perovskite CaTiO3:In,Ta (1 In_Ti + 1 Ta_Ti per 8 f.u.), lowest-energy configuration found, zero stress, space group P1, pseudocubic axes with a ≤ b ≤ c
functional: PBEsol on r2SCAN+rVV10 geometries
remark: not checked against measurements
average tantalum Born charge along a: 7.68 e
⟨Z*bb⟩ of Ta: 7.72 e
mean Born effective charge Z*cc of Ta: 6.39 e
average indium Born charge along a: 4.02 e
⟨Z*bb⟩ of In: 4.07 e
mean Born effective charge Z*cc of In: 3.88 e